Simulation summary

When PbSiGe₂ (R3m) is calculated with PBE, the mean atomic volume is 27.2 Å^3/atom.
Experiment gives bulk ZnO (adamantine, P63mc) a band gap of 3.3 eV (300 K). When a (112̄0) slab of zinc oxide (9.9 Å thick film) is calculated with HSE06, the calculated smallest direct gap is 2.850 eV.
When neutral H at an interstitial site in Sn₃GeO₈ (Immm) (24-atom supercell, elemental reference states) is calculated with PBEsol (remark: doubtful: it includes the strain energy of another functional's geometry), the defect formation energy is 0.23 eV.
When In₂Ga₂AlP₅ (R3m) is calculated with LDA, the calculated smallest direct gap is 0.786 eV.